MgO6Ti2V (R3, no. 146)
functional: r2SCAN+U
electrons per atom (filled shells, Ti 3d): 1.9
band centre from the valence band top (filled shells, Ti 3d): -5.58 eV
electrons per atom (filled shells, V 3d): 3.4
band centre from the valence band top (filled shells, V 3d): -1.47 eV
electrons per atom (filled shells, O 2p): 5.0
band centre from the valence band top (filled shells, O 2p): -5.01 eV

SeTe2Zr2 (P-3m1, no. 164)
functional: r2SCAN+rVV10
electrons per atom (filled shells, Se 4p): 4.4
band centre from the Fermi level (filled shells, Se 4p): -5.86 eV

Al2CuPd9 (P4/mmm, no. 123)
functional: r²SCAN
electrons per atom (filled shells, Pd 4d): 9.3
band centre from the Fermi level (filled shells, Pd 4d): -2.82 eV
electrons per atom (filled shells, Cu 3d): 9.7
band centre from the Fermi level (filled shells, Cu 3d): -2.25 eV
electrons per atom (filled shells, Al 3p): 1.9
band centre from the Fermi level (filled shells, Al 3p): -3.97 eV

CrIO6Pb (P312, no. 149)
functional: r²SCAN
electrons per atom (filled shells, Pb 6s): 1.9
band centre from the valence band top (filled shells, Pb 6s): -5.79 eV
electrons per atom (filled shells, Pb 6p): 0.8
band centre from the valence band top (filled shells, Pb 6p): -4.33 eV
electrons per atom (filled shells, Cr 3d): 4.1
band centre from the valence band top (filled shells, Cr 3d): -1.96 eV

CsFePO4 (P21)
functional: r2SCAN+U
electrons per atom (filled shells, O 2p): 5.1
band centre from the valence band top (filled shells, O 2p): -4.37 eV

CeP4Sr2Th (P2/m, no. 10)
functional: r2SCAN+rVV10
electrons per atom (filled shells, P 3p): 4.2
band centre from the valence band top (filled shells, P 3p): -1.22 eV

H6I2MgN2 (C2/m, no. 12)
functional: r2SCAN+rVV10
electrons per atom (filled shells, N 2p): 4.4
band centre from the valence band top (filled shells, N 2p): -5.63 eV
electrons per atom (filled shells, H 1s): 0.5
band centre from the valence band top (filled shells, H 1s): -6.89 eV
electrons per atom (filled shells, I 5p): 5.7
band centre from the valence band top (filled shells, I 5p): -1.03 eV

Br6In2MnPb (P2_1/c, no. 14)
functional: r2SCAN+U+rVV10
electrons per atom (filled shells, Pb 6s): 2.0
band centre from the valence band top (filled shells, Pb 6s): -7.24 eV
electrons per atom (filled shells, Pb 6p): 1.4
electrons per atom (filled shells, Mn 3d): 5.2
band centre from the valence band top (filled shells, Mn 3d): -3.95 eV
electrons per atom (filled shells, In 5s): 2.0

Ag2HgS2SnTe2 (Fmm2, no. 42)
functional: r2SCAN+rVV10
electrons per atom (filled shells, Ag 4d): 9.8
band centre from the Fermi level (filled shells, Ag 4d): -3.92 eV
electrons per atom (filled shells, Hg 5d): 10
band centre from the Fermi level (filled shells, Hg 5d): -7.23 eV
electrons per atom (filled shells, Sn 5s): 1.3
band centre from the Fermi level (filled shells, Sn 5s): -8.74 eV

O6Pd3Sr (Cmmm, no. 65)
functional: r²SCAN
electrons per atom (filled shells, Pd 4d): 8.1
band centre from the Fermi level (filled shells, Pd 4d): -3.68 eV
electrons per atom (filled shells, O 2p): 4.9
band centre from the Fermi level (filled shells, O 2p): -3.73 eV

TlSrVS4 (P21/m)
functional: r2SCAN+rVV10
electrons per atom (filled shells, Tl 6s): 1.9
band centre from the valence band top (filled shells, Tl 6s): -3.61 eV
electrons per atom (filled shells, Tl 6p): 0.9
electrons per atom (filled shells, V 3d): 3.7
band centre from the valence band top (filled shells, V 3d): -2.30 eV
electrons per atom (filled shells, S 3p): 4.7

CaPt9Y2 (R-3m, no. 166)
functional: r²SCAN
electrons per atom (filled shells, Y 4d): 2.0
band centre from the Fermi level (filled shells, Y 4d): -3.40 eV
electrons per atom (filled shells, Pt 5d): 9.0
band centre from the Fermi level (filled shells, Pt 5d): -3.50 eV

BiCaCsF6 (Imma, no. 74)
functional: r²SCAN
electrons per atom (filled shells, F 2p): 5.7
band centre from the valence band top (filled shells, F 2p): -2.64 eV

MgPd7Pt4 (P-1, no. 2)
functional: r²SCAN
electrons per atom (filled shells, Pd 4d): 9.3
band centre from the Fermi level (filled shells, Pd 4d): -2.69 eV
electrons per atom (filled shells, Pt 5d): 9.0
band centre from the Fermi level (filled shells, Pt 5d): -3.10 eV

La2MgGeO6 (R-3)
functional: r²SCAN
electrons per atom (filled shells, La 5d): 1.1
band centre from the valence band top (filled shells, La 5d): -2.28 eV
electrons per atom (filled shells, La 4f): 0.2
band centre from the valence band top (filled shells, La 4f): -1.45 eV
electrons per atom (filled shells, Ge 4s): 0.6
band centre from the valence band top (filled shells, Ge 4s): -7.02 eV

K2Cd2OSe2 (C2/m)
functional: r2SCAN+rVV10
electrons per atom (filled shells, K 3p): 6.0
band centre from the valence band top (filled shells, K 3p): -13.03 eV
electrons per atom (filled shells, Cd 4d): 10
band centre from the valence band top (filled shells, Cd 4d): -7.58 eV
electrons per atom (filled shells, O 2p): 5.4
band centre from the valence band top (filled shells, O 2p): -1.24 eV